First-principles data

At the r2SCAN meta-GGA level, cubic PdNaH<sub>3</sub> [Pm-3m, no. 221] shows a logarithmic average phonon frequency ω<sub>log</sub> in r2SCAN of 92.5 meV, a clean-limit London penetration depth (r2SCAN) of 33 nm, a ξ<sub>0</sub> (clean limit, r2SCAN) of 5051 nm and a r2SCAN product λ⟨ω²⟩ of EPC constant and mean square phonon frequency of 5104 meV².
At the r2SCAN meta-GGA level, rhombohedral TlSe [R-3m, no. 166] shows a logarithmic average phonon frequency ω<sub>log</sub> in r2SCAN of 5.7 meV, a clean-limit London penetration depth (r2SCAN) of 106 nm, a ξ<sub>0</sub> (clean limit, r2SCAN) of 3010 nm and a r2SCAN product λ⟨ω²⟩ of EPC constant and mean square phonon frequency of 39 meV².
According to r2SCAN meta-GGA, cubic NbBaO<sub>3</sub> has a logarithmic average phonon frequency ω<sub>log</sub> in r2SCAN of 38.1 meV and a r2SCAN product λ⟨ω²⟩ of EPC constant and mean square phonon frequency of 474 meV².
At the r2SCAN meta-GGA level, BaSn3 [P63/mmc] shows a logarithmic average phonon frequency ω<sub>log</sub> in r2SCAN of 7.3 meV, a clean-limit London penetration depth (r2SCAN) of 50 nm, a ξ<sub>0</sub> (clean limit, r2SCAN) of 264 nm, a relative width of the superconducting gap distribution on the Fermi surface (r2SCAN functional) of 50 % and a r2SCAN product λ⟨ω²⟩ of EPC constant and mean square phonon frequency of 60 meV².
According to r2SCAN meta-GGA, cubic PdLi<sub>2</sub>P [F-43m, no. 216] has a logarithmic average phonon frequency ω<sub>log</sub> in r2SCAN of 12.4 meV, a clean-limit London penetration depth (r2SCAN) of 46 nm, a ξ<sub>0</sub> (clean limit, r2SCAN) of 77 nm, a relative width of the superconducting gap distribution on the Fermi surface (r2SCAN functional) of 30 % and a r2SCAN product λ⟨ω²⟩ of EPC constant and mean square phonon frequency of 346 meV².
At the r2SCAN meta-GGA level, cubic RhLuNaH<sub>6</sub> [F-43m, no. 216] shows a logarithmic average phonon frequency ω<sub>log</sub> in r2SCAN of 46.5 meV, a clean-limit London penetration depth (r2SCAN) of 73 nm, a ξ<sub>0</sub> (clean limit, r2SCAN) of 781 nm and a r2SCAN product λ⟨ω²⟩ of EPC constant and mean square phonon frequency of 4316 meV².
At the r2SCAN meta-GGA level, tetragonal Nb<sub>4</sub>Rb<sub>2</sub>O<sub>5</sub>F<sub>2</sub> [I4/mmm, no. 139] shows a logarithmic average phonon frequency ω<sub>log</sub> in r2SCAN of 29.3 meV and a r2SCAN product λ⟨ω²⟩ of EPC constant and mean square phonon frequency of 291 meV².
According to r2SCAN meta-GGA, ZrTaTc2 [Fm-3m] has a logarithmic average phonon frequency ω<sub>log</sub> in r2SCAN of 20.9 meV, a clean-limit London penetration depth (r2SCAN) of 37 nm, a ξ<sub>0</sub> (clean limit, r2SCAN) of 730 nm, a relative width of the superconducting gap distribution on the Fermi surface (r2SCAN functional) of 90 % and an electron–phonon coupling constant times mean square phonon energy of 219 meV².
According to r2SCAN meta-GGA, tetragonal Nb<sub>2</sub>Ta<sub>2</sub>BaO<sub>6</sub> [P4/mmm, no. 123] has a logarithmic average phonon frequency ω<sub>log</sub> in r2SCAN of 28.8 meV and an electron–phonon coupling constant times mean square phonon energy of 319 meV².
According to r2SCAN meta-GGA, rhombohedral ScYS<sub>2</sub> [R-3m, no. 166] has a logarithmic average phonon frequency ω<sub>log</sub> in r2SCAN of 15.5 meV, a clean-limit London penetration depth (r2SCAN) of 42 nm, a ξ<sub>0</sub> (clean limit, r2SCAN) of 95 nm, a relative width of the superconducting gap distribution on the Fermi surface (r2SCAN functional) of 58 % and a r2SCAN product λ⟨ω²⟩ of EPC constant and mean square phonon frequency of 276 meV².
At the r2SCAN meta-GGA level, rhombohedral Be<sub>3</sub>CuMo<sub>2</sub> [R-3m, no. 166] shows a logarithmic average phonon frequency ω<sub>log</sub> in r2SCAN of 34.8 meV, a clean-limit London penetration depth (r2SCAN) of 48 nm, a ξ<sub>0</sub> (clean limit, r2SCAN) of 765 nm and a r2SCAN product λ⟨ω²⟩ of EPC constant and mean square phonon frequency of 744 meV².
At the r2SCAN meta-GGA level, cubic TcMoZr<sub>2</sub> [Fm-3m, no. 225] shows a logarithmic average phonon frequency ω<sub>log</sub> in r2SCAN of 13.8 meV, a clean-limit London penetration depth (r2SCAN) of 35 nm, a ξ<sub>0</sub> (clean limit, r2SCAN) of 64 nm, a relative width of the superconducting gap distribution on the Fermi surface (r2SCAN functional) of 27 %, a r2SCAN product λ⟨ω²⟩ of EPC constant and mean square phonon frequency of 228 meV² and a clean-limit depairing current density of 130 MA/cm².
At the r2SCAN meta-GGA level, cubic TlMgLi<sub>2</sub> [F-43m, no. 216] shows a logarithmic average phonon frequency ω<sub>log</sub> in r2SCAN of 12.0 meV, a clean-limit London penetration depth (r2SCAN) of 37 nm, a ξ<sub>0</sub> (clean limit, r2SCAN) of 7139 nm and a r2SCAN product λ⟨ω²⟩ of EPC constant and mean square phonon frequency of 179 meV².
At the r2SCAN meta-GGA level, hexagonal LaSi<sub>2</sub> [P6/mmm, no. 191] shows a logarithmic average phonon frequency ω<sub>log</sub> in r2SCAN of 16.0 meV, a clean-limit London penetration depth (r2SCAN) of 46 nm, a ξ<sub>0</sub> (clean limit, r2SCAN) of 31 nm, a relative width of the superconducting gap distribution on the Fermi surface (r2SCAN functional) of 17 % and a r2SCAN product λ⟨ω²⟩ of EPC constant and mean square phonon frequency of 621 meV².
At the r2SCAN meta-GGA level, fluorite-type Ga<sub>2</sub>Au shows a logarithmic average phonon frequency ω<sub>log</sub> in r2SCAN of 8.8 meV, a clean-limit London penetration depth (r2SCAN) of 32 nm, a ξ<sub>0</sub> (clean limit, r2SCAN) of 952 nm, a relative width of the superconducting gap distribution on the Fermi surface (r2SCAN functional) of 34 % and an electron–phonon coupling constant times mean square phonon energy of 96 meV².
At the r2SCAN meta-GGA level, tetragonal Pt<sub>3</sub>SrP [P4mm, no. 99] shows a logarithmic average phonon frequency ω<sub>log</sub> in r2SCAN of 8.2 meV, a clean-limit London penetration depth (r2SCAN) of 61 nm, a ξ<sub>0</sub> (clean limit, r2SCAN) of 37 nm, a relative width of the superconducting gap distribution on the Fermi surface (r2SCAN functional) of 90 % and a r2SCAN product λ⟨ω²⟩ of EPC constant and mean square phonon frequency of 237 meV².
According to r2SCAN meta-GGA, trigonal Tl<sub>5</sub>Se<sub>4</sub> [P-3m1, no. 164] has a logarithmic average phonon frequency ω<sub>log</sub> in r2SCAN of 6.3 meV, a clean-limit London penetration depth (r2SCAN) of 99 nm, a ξ<sub>0</sub> (clean limit, r2SCAN) of 649 nm and a r2SCAN product λ⟨ω²⟩ of EPC constant and mean square phonon frequency of 44 meV².
According to r2SCAN meta-GGA, SrCaRh4 [F-43m] has a logarithmic average phonon frequency ω<sub>log</sub> in r2SCAN of 9.4 meV, a clean-limit London penetration depth (r2SCAN) of 75 nm, a ξ<sub>0</sub> (clean limit, r2SCAN) of 6 nm, a relative width of the superconducting gap distribution on the Fermi surface (r2SCAN functional) of 18 % and a r2SCAN product λ⟨ω²⟩ of EPC constant and mean square phonon frequency of 244 meV².
At the r2SCAN meta-GGA level, tetragonal Ga<sub>8</sub>In<sub>2</sub>Tl<sub>2</sub>Cu<sub>3</sub> [I4/mmm, no. 139] shows a logarithmic average phonon frequency ω<sub>log</sub> in r2SCAN of 6.6 meV, a clean-limit London penetration depth (r2SCAN) of 41 nm, a ξ<sub>0</sub> (clean limit, r2SCAN) of 216 nm, a relative width of the superconducting gap distribution on the Fermi surface (r2SCAN functional) of 37 % and a r2SCAN product λ⟨ω²⟩ of EPC constant and mean square phonon frequency of 107 meV².
At the r2SCAN meta-GGA level, cubic Be<sub>2</sub>CuRh [Fm-3m, no. 225] shows a logarithmic average phonon frequency ω<sub>log</sub> in r2SCAN of 24.0 meV and a r2SCAN product λ⟨ω²⟩ of EPC constant and mean square phonon frequency of 400 meV².
At the r2SCAN meta-GGA level, DyIr3B2 [P6/mmm, #191] shows a logarithmic average phonon frequency ω<sub>log</sub> in r2SCAN of 9.4 meV, a clean-limit London penetration depth (r2SCAN) of 63 nm, a ξ<sub>0</sub> (clean limit, r2SCAN) of 61 nm, a relative width of the superconducting gap distribution on the Fermi surface (r2SCAN functional) of 99 % and a r2SCAN product λ⟨ω²⟩ of EPC constant and mean square phonon frequency of 419 meV².
At the r2SCAN meta-GGA level, tetragonal BiThSb [I4/mmm, no. 139] shows a logarithmic average phonon frequency ω<sub>log</sub> in r2SCAN of 9.2 meV and a r2SCAN product λ⟨ω²⟩ of EPC constant and mean square phonon frequency of 28 meV².
At the r2SCAN meta-GGA level, tetragonal Ir<sub>2</sub>ThGe<sub>2</sub> [P4/nmm, no. 129] shows a logarithmic average phonon frequency ω<sub>log</sub> in r2SCAN of 11.0 meV, a clean-limit London penetration depth (r2SCAN) of 75 nm, a ξ<sub>0</sub> (clean limit, r2SCAN) of 54 nm, a relative width of the superconducting gap distribution on the Fermi surface (r2SCAN functional) of 47 % and a r2SCAN product λ⟨ω²⟩ of EPC constant and mean square phonon frequency of 163 meV².
At the r2SCAN meta-GGA level, hexagonal Rh<sub>6</sub>LiSiP<sub>3</sub> [P-6m2, no. 187] shows a logarithmic average phonon frequency ω<sub>log</sub> in r2SCAN of 17.0 meV, a clean-limit London penetration depth (r2SCAN) of 85 nm, a ξ<sub>0</sub> (clean limit, r2SCAN) of 335 nm, a relative width of the superconducting gap distribution on the Fermi surface (r2SCAN functional) of 42 % and a r2SCAN product λ⟨ω²⟩ of EPC constant and mean square phonon frequency of 250 meV².
According to r2SCAN meta-GGA, rhombohedral ordered ScSe<sub>0.75</sub>S<sub>0.25</sub> [R-3m, no. 166] has a logarithmic average phonon frequency ω<sub>log</sub> in r2SCAN of 14.6 meV, a clean-limit London penetration depth (r2SCAN) of 68 nm, a ξ<sub>0</sub> (clean limit, r2SCAN) of 125 nm, a relative width of the superconducting gap distribution on the Fermi surface (r2SCAN functional) of 58 % and a r2SCAN product λ⟨ω²⟩ of EPC constant and mean square phonon frequency of 198 meV².
At the r2SCAN meta-GGA level, trigonal Be<sub>7</sub>Os<sub>2</sub>LiSi<sub>2</sub> [P3m1, no. 156] shows a logarithmic average phonon frequency ω<sub>log</sub> in r2SCAN of 36.3 meV, a clean-limit London penetration depth (r2SCAN) of 77 nm, a ξ<sub>0</sub> (clean limit, r2SCAN) of 66 nm, a relative width of the superconducting gap distribution on the Fermi surface (r2SCAN functional) of 31 % and a r2SCAN product λ⟨ω²⟩ of EPC constant and mean square phonon frequency of 1442 meV².
At the r2SCAN meta-GGA level, Sr2Ru2Rh3B4 [Fmmm] shows a logarithmic average phonon frequency ω<sub>log</sub> in r2SCAN of 22.2 meV, a clean-limit London penetration depth (r2SCAN) of 76 nm, a ξ<sub>0</sub> (clean limit, r2SCAN) of 128 nm, a relative width of the superconducting gap distribution on the Fermi surface (r2SCAN functional) of 83 % and a r2SCAN product λ⟨ω²⟩ of EPC constant and mean square phonon frequency of 610 meV².
At the r2SCAN meta-GGA level, NaSrPt2H6 [P4/mmm] shows a logarithmic average phonon frequency ω<sub>log</sub> in r2SCAN of 59.1 meV, a clean-limit London penetration depth (r2SCAN) of 36 nm, a ξ<sub>0</sub> (clean limit, r2SCAN) of 78 nm, a relative width of the superconducting gap distribution on the Fermi surface (r2SCAN functional) of 78 % and a r2SCAN product λ⟨ω²⟩ of EPC constant and mean square phonon frequency of 3779 meV².
At the r2SCAN meta-GGA level, cubic RhLaH<sub>3</sub> [Pm-3m, no. 221] shows a logarithmic average phonon frequency ω<sub>log</sub> in r2SCAN of 18.8 meV, a clean-limit London penetration depth (r2SCAN) of 44 nm, a ξ<sub>0</sub> (clean limit, r2SCAN) of 195 nm, a relative width of the superconducting gap distribution on the Fermi surface (r2SCAN functional) of 21 % and a r2SCAN product λ⟨ω²⟩ of EPC constant and mean square phonon frequency of 1862 meV².
According to r2SCAN meta-GGA, cubic PtCaNaH<sub>6</sub> [F-43m, no. 216] has a logarithmic average phonon frequency ω<sub>log</sub> in r2SCAN of 67.4 meV, a clean-limit London penetration depth (r2SCAN) of 70 nm, a ξ<sub>0</sub> (clean limit, r2SCAN) of 430 nm, a relative width of the superconducting gap distribution on the Fermi surface (r2SCAN functional) of 14 % and a r2SCAN product λ⟨ω²⟩ of EPC constant and mean square phonon frequency of 6185 meV².
According to r2SCAN meta-GGA, tetragonal SrLi<sub>2</sub>Ge<sub>2</sub> [I4/mmm, no. 139] has a logarithmic average phonon frequency ω<sub>log</sub> in r2SCAN of 15.1 meV and a r2SCAN product λ⟨ω²⟩ of EPC constant and mean square phonon frequency of 135 meV².
According to r2SCAN meta-GGA, ScMo2B6 [R-3m] has a logarithmic average phonon frequency ω<sub>log</sub> in r2SCAN of 41.2 meV and a r2SCAN product λ⟨ω²⟩ of EPC constant and mean square phonon frequency of 827 meV².